We ran r²SCAN + spin-orbit coupling on Ta2NiSe7 [C2/m] (remark: The undoped crystal's own electrons and holes change the coefficient by 10 μV/K or more up to 10²⁰ per cm³ at 300 K, up to 10²¹ at 600 K and up to 10²¹ at 900 K, and the second set's often at heavier doping and lower temperature too. Those values, of which some even have their sign reversed, hang on the overlap, and on giving electrons and holes the same relaxation time. r2SCAN can close a real gap. HSE06 gives these bands no gap) and found that its intrinsic S at T = 300 K (DOS scattering model) is -15 μV K⁻¹.